DFT results

Compound & Symmetry & Theory & Result \\
\hline
lanthanum tungsten oxide (La$_{2}$WO$_{6}$) & C2/c & r2SCAN shifted to the HSE06 gap & long-wavelength refractive index 2.06; high-frequency dielectric constant 4.23; real refractive index (589 nm) 2.10; double refraction at long wavelengths 0.065; Δn(589 nm) 0.074; V$_{d}$ 33 \\
Zn$_{2}$AuCu$_{2}$PtTi$_{2}$ & P-4m2 & r2SCAN & bulk modulus K 160 GPa \\
Nb$_{9}$Te$_{2}$S$_{3}$ & P2$_{1}$/m & r2SCAN & ρ × λ (worst axis) 55.1 ×10⁻¹⁶ Ω m² \\
Hf-Mn-Pd compound Hf$_{2}$MnPd & Fm-3m & r2SCAN & color coordinate L* 78; redness (a*) -1; b* coordinate in CIELAB colour space 7; C* 7 \\